1. Ba3Sr2In4 in P-3m1: PBEsol bulk modulus 24 GPa
2. Zn2InSb2 (10-11) in P-3m1, 13.4 Å thick film: r²SCAN electronic density of states near the Fermi level (within about 0.2 eV) 0.351 states/eV per atom